formula  system  functional  remark  C_Q(¹⁷O) [MHz]  asymmetry parameter η of the electric field gradient tensor
low-density a-InGaZnO4 (ρ = 5.24 g/cm³)  O atom (bonded to 1 In, 1 Ga and 2 Zn; 2.99 Å from the defect) at an O vacancy (charge +2; the missing O was bonded to 1 In, 1 Ga and 2 Zn; nearest metals In at 2.3 Å, Zn at 2.4 Å, Zn at 2.5 Å, Ga at 2.8 Å and Zn at 3.4 Å)  DFT (r2SCAN)  such values missed their lab check; a learned potential made the glass  4.08  0.19